Calculated properties

FeGaCu2O4 [P-6m2, #187]; PBEsol+SOC; density of electronic states g(E) within roughly 0.4 eV on either side of the Fermi level: 0.452 states/eV per atom; highest spin magnetic moment among all atomic sites: 3.534 μB; magnitude of the largest atomic orbital magnetic moment: 0.039 μB
Au9CuAg2 [C2/m, #12]; DFT (PBEsol) (remark: doubtful); density of electronic states g(E) within roughly 0.4 eV on either side of the Fermi level: 0.278 states/eV per atom
Al5Co6W [Cmmm, #65], ferromagnetic; v2-sregTM; density of electronic states g(E) within roughly 0.4 eV on either side of the Fermi level: 0.403 states/eV per atom; spin polarisation in the vicinity of the Fermi level: 58.61 %; highest spin magnetic moment among all atomic sites: 0.683 μB
Ga4PdCo2Ir [C2/m, #12], R-3m-type ordering; HSEsol; density of electronic states g(E) within roughly 0.4 eV on either side of the Fermi level: 0.246 states/eV per atom; spin polarisation in the vicinity of the Fermi level: -2.25 %; highest spin magnetic moment among all atomic sites: 1.615 μB
Ni8Pt2Co [C2/m, #12], biaxial ε∥ = -1%, (010) plane; HISS; density of electronic states g(E) within roughly 0.4 eV on either side of the Fermi level: 0.265 states/eV per atom; spin polarisation in the vicinity of the Fermi level: -22.29 %; highest spin magnetic moment among all atomic sites: 1.973 μB
Ni2La3N6 [I4/mmm, #139], in the La3Ni2O6 lattice; r2SCAN meta-GGA; density of electronic states g(E) within roughly 0.4 eV on either side of the Fermi level: 0.946 states/eV per atom
Al3InAs4 [Pmmm, #47]; r2SCAN meta-GGA; density of electronic states g(E) within roughly 0.4 eV on either side of the Fermi level: 0.389 states/eV per atom
Hf2CrSi2 [C2/m], spins alternating (010) planes; MS1; density of electronic states g(E) within roughly 0.4 eV on either side of the Fermi level: 0.544 states/eV per atom; highest spin magnetic moment among all atomic sites: 2.098 μB
Cu4Ti3SiGe [P-62m, #189]; OFR2; density of electronic states g(E) within roughly 0.4 eV on either side of the Fermi level: 0.524 states/eV per atom
PbGe14Si [P3m1], at 1 GPa; GFN1-xTB (tight binding); density of electronic states g(E) within roughly 0.4 eV on either side of the Fermi level: 0.115 states/eV per atom
Ni2Co2GeSi [P4/mmm, #123]; r2SCAN meta-GGA; density of electronic states g(E) within roughly 0.4 eV on either side of the Fermi level: 0.766 states/eV per atom
Sn4SeS5Te2 [P1, #1], in the Pt4SeS5Te2 lattice; optB86b-vdW; density of electronic states g(E) within roughly 0.4 eV on either side of the Fermi level: 0.230 states/eV per atom
TaNb3As4 [P21/m], at 3 GPa; SCAN; density of electronic states g(E) within roughly 0.4 eV on either side of the Fermi level: 0.482 states/eV per atom
AlAg2 [Immm, #71]; OFR2; density of electronic states g(E) within roughly 0.4 eV on either side of the Fermi level: 0.246 states/eV per atom
Pt3MnLa2As4 [P-4m2, #115], NSP calculation; SCAN+rVV10; density of electronic states g(E) within roughly 0.4 eV on either side of the Fermi level: 0.462 states/eV per atom; energy difference ΔE with respect to the ferromagnetically initialised state: 1271 meV per Mn atom
ZrPt2In [P42/mmc]; HSE06 hybrid DFT; density of electronic states g(E) within roughly 0.4 eV on either side of the Fermi level: 0.455 states/eV per atom
CrMo4Si3 [I4/mcm, #140], biaxial ε∥ = +1%, (100) plane; GAM; density of electronic states g(E) within roughly 0.4 eV on either side of the Fermi level: 0.749 states/eV per atom
FeNbF6 [Fm-3m], spins alternating (311) planes; MS0; density of electronic states g(E) within roughly 0.4 eV on either side of the Fermi level: 0.785 states/eV per atom; highest spin magnetic moment among all atomic sites: 3.613 μB
W5Se8Te2 [P3m1, #156], in the Pt5Se8Te2 lattice; HSE06 hybrid DFT; density of electronic states g(E) within roughly 0.4 eV on either side of the Fermi level: 0.454 states/eV per atom
WAs [Cmcm, #63], biaxial ε∥ = +1.5%, (001) plane; DFT (PBEsol); density of electronic states g(E) within roughly 0.4 eV on either side of the Fermi level: 0.562 states/eV per atom; E_strained − E_unstrained: 5.886 meV per atom; direction-averaged in-plane stress σip (positive for tension): 4.020 GPa
Al7InAs8 [P-3m1], on the lattice of Al7InP8; DFT (PBEsol); density of electronic states g(E) within roughly 0.4 eV on either side of the Fermi level: 0.203 states/eV per atom
Al8Pt4IrAg [P2/m, #10]; HSE03; density of electronic states g(E) within roughly 0.4 eV on either side of the Fermi level: 0.224 states/eV per atom
Pt3NbS3Se5 [P3m1, #156], under uniaxial strain of +2.25% in the [0001] direction; rVV10; density of electronic states g(E) within roughly 0.4 eV on either side of the Fermi level: 0.345 states/eV per atom; E_strained − E_unstrained: 0.893 meV per atom; uniaxial stress σ (positive in tension): 0.602 GPa
PbPt10Ge [Pmmm, #47]; HISS; density of electronic states g(E) within roughly 0.4 eV on either side of the Fermi level: 0.512 states/eV per atom